compound	symmetry	theory	result
ZnPtNiLa	R3m	r2SCAN meta-GGA	imaginary part of the interband dielectric function at 3 eV 9.3; imaginary part of the interband dielectric function at 5 eV 6.2
Ti$_4$ZnC$_2$Bi	P-6m2	r2SCAN meta-GGA	imaginary part of the interband dielectric function at 3 eV 12; imaginary part of the interband dielectric function at 5 eV 11
Ti4NbBi4	I4/m	r2SCAN meta-GGA	net magnetization 0.20 Bohr magnetons per atom
YTa2Fe3	P4/mmm	r2SCAN meta-GGA	mean atomic volume 15.8 Å³/atom